Calculated properties

NaCaLaF6 [P3], -3% biaxial strain in the (0001) plane by PET-OMat-S (machine-learned potential) → volume 13.3 Å³/atom
yttrium nickel boride (YNiB2) [Amm2], under 4 GPa by OFR2 → volume 13.1 Å³/atom